Simulation summary

Within HSE06, SnZrSi₂O₇ (C2) is found to have a mean distance between the silicon site and the 4 closest atoms of 1.633 angstrom.

Li₂CdSiSe₂Te₂ (C2) was studied in r2SCAN, where its mean distance between the silicon site and the 4 closest atoms equals 2.406 angstrom.

Within r2SCAN, Be2Si2P3Sb (C2) is found to have a mean distance between the silicon site and the 4 closest atoms of 2.338 angstrom.